Simulation summary

With GFN1-xTB (tight binding), we obtain for In2PAs (P-4m2) (+1.6% biaxial strain in the (110) plane) an elastic strain energy of 2.489 meV per atom and an average in-plane stress (σ_xx + σ_yy)/2 (tensile > 0) of 0.924 GPa. With PET-OMat-S (machine-learned potential), we obtain for Mo3TlTe3 (P6_3/m, #176) (+1.5% uniaxial strain along [11-20]) an elastic strain energy of 0.507 meV per atom and an applied uniaxial stress (σ > 0 for tension) of 0.382 GPa. With CHGNet 0.3.0 (machine-learned potential), we obtain for Ta5NbC6 (Pmmm, #47) (-1.5% biaxial strain in the (001) plane) an elastic strain energy of 4.274 meV per atom and an average in-plane stress (σ_xx + σ_yy)/2 (tensile > 0) of -4.066 GPa. With MACE-MPA-0 (machine-learned potential), we obtain for Cd2WMoO8 (P2) (+1.2% uniaxial strain along [001]) an elastic strain energy of 0.738 meV per atom and an applied uniaxial stress (σ > 0 for tension) of 1.527 GPa. With PET-OMat-S (machine-learned potential), we obtain for V2STe2 (P-6m2, #187) (+1.8% shear strain between [1-100] and [11-20]) an elastic strain energy of 0.202 meV per atom and a stress in shear of 0.183 GPa. With PET-OMat-S+D3(BJ) (machine-learned potential), we obtain for TiSn2S3Se3 (P3m1, #156) (-0.75% biaxial strain in the (0001) plane) an elastic strain energy of 1.042 meV per atom and an average in-plane stress (σ_xx + σ_yy)/2 (tensile > 0) of -0.974 GPa. With PET-OMAD-S+D3(BJ) (machine-learned potential), we obtain for SrHfSb2Te2 (P4mm, #99) (-2.25% biaxial strain in the (100) plane) an elastic strain energy of 6.059 meV per atom and an average in-plane stress (σ_xx + σ_yy)/2 (tensile > 0) of -1.623 GPa. With PET-OMat-S+D3(BJ) (machine-learned potential), we obtain for Ba2ZrSnO6 (P4/mmm, #123) (+1% biaxial strain in the (001) plane, other dimensions held) an elastic strain energy of 3.148 meV per atom and an average in-plane stress (σ_xx + σ_yy)/2 (tensile > 0) of 3.353 GPa. Calculations on Ba2ZnN2 (I4/mmm, #139) (-3% biaxial strain in the (100) plane, other dimensions held) with PBEsol yield an elastic strain energy of 20.28 meV per atom and an average in-plane stress (σ_xx + σ_yy)/2 (tensile > 0) of -5.096 GPa. Calculations on Bi2Te3 (R-3m, #166) (+1% biaxial strain in the (0001) plane) with CHGNet 0.3.0+D3(BJ) (machine-learned potential) yield an elastic strain energy of 0.446 meV per atom and an average in-plane stress (σ_xx + σ_yy)/2 (tensile > 0) of 0.194 GPa. Calculations on Si2CGe (I-42d, #122) (+2% biaxial strain in the (001) plane) with LDA yield an elastic strain energy of 8.683 meV per atom and an average in-plane stress (σ_xx + σ_yy)/2 (tensile > 0) of 4.686 GPa. With LDA, we obtain for defect chalcopyrite ZnIn2Te4 (+0.5% biaxial strain in the (001) plane) an elastic strain energy of 0.229 meV per atom and an average in-plane stress (σ_xx + σ_yy)/2 (tensile > 0) of 0.248 GPa. Calculations on a sheet of Sb4Se5S (+1.6% uniaxial strain in its plane, at right angles to a shortest lattice vector) with PET-OMat-S (machine-learned potential) yield an elastic strain energy of 0.342 meV per atom and a 2D uniaxial stress σ (positive in tension) of 0.197 N/m. With PBE+D3(BJ), we obtain for LuGa2AlO6 (Cm, #8) (+3% biaxial strain in the (001) plane) an elastic strain energy of 18.05 meV per atom and an average in-plane stress (σ_xx + σ_yy)/2 (tensile > 0) of 7.845 GPa. Calculations on PtPdAu2 (P2/m, #10) (+0.5% uniaxial strain along [001]) with EAM (force field) yield an elastic strain energy of 0.110 meV per atom and an applied uniaxial stress (σ > 0 for tension) of 0.444 GPa. Calculations on vacancy-ordered double perovskite Cs2HfI6 (+3% biaxial strain in the (110) plane) with PBEsol yield an elastic strain energy of 4.764 meV per atom and an average in-plane stress (σ_xx + σ_yy)/2 (tensile > 0) of 0.550 GPa. With PET-OMat-S+D3(BJ) (machine-learned potential), we obtain for W4S3Se5 (Cm, #8) (+1.5% uniaxial strain along [010]) an elastic strain energy of 2.506 meV per atom and an applied uniaxial stress (σ > 0 for tension) of 2.764 GPa. With PET-OMat-S+D3(BJ) (machine-learned potential), we obtain for Cs4CdNi3F12 (R-3m) (+3.6% biaxial strain in the (0001) plane) an elastic strain energy of 10.93 meV per atom and an average in-plane stress (σ_xx + σ_yy)/2 (tensile > 0) of 2.729 GPa. With CHGNet 0.3.0 (machine-learned potential), we obtain for LiFeP2O7 (P2_1, #4) (-1.5% biaxial strain in the (001) plane) an elastic strain energy of 1.411 meV per atom and an average in-plane stress (σ_xx + σ_yy)/2 (tensile > 0) of -1.243 GPa. Calculations on Ba2ZnBiSb (Ima2, #46) (+1.2% biaxial strain in the (100) plane) with PET-OMat-S (machine-learned potential) yield an elastic strain energy of 2.117 meV per atom and an average in-plane stress (σ_xx + σ_yy)/2 (tensile > 0) of 0.721 GPa. With MACE-MPA-0 (machine-learned potential), we obtain for Zn2GeSiN4 (P21) (+1.5% biaxial strain in the (001) plane) an elastic strain energy of 5.388 meV per atom and an average in-plane stress (σ_xx + σ_yy)/2 (tensile > 0) of 5.090 GPa. With PET-OMat-S (machine-learned potential), we obtain for K3Na3Cu6As4 (Cm, #8) (-2.25% biaxial strain in the (001) plane) an elastic strain energy of 1.855 meV per atom and an average in-plane stress (σ_xx + σ_yy)/2 (tensile > 0) of -0.581 GPa. With PBEsol, we obtain for paraelectric LiNbO3 (+3% uniaxial strain along [1-100]) an elastic strain energy of 6.201 meV per atom and an applied uniaxial stress (σ > 0 for tension) of 6.505 GPa. With PET-MAD-S 1.6 (machine-learned potential), we obtain for Ta4Nb3C7 (R-3m) (-3% biaxial strain in the (0001) plane) an elastic strain energy of 23.27 meV per atom and an average in-plane stress (σ_xx + σ_yy)/2 (tensile > 0) of -12.14 GPa.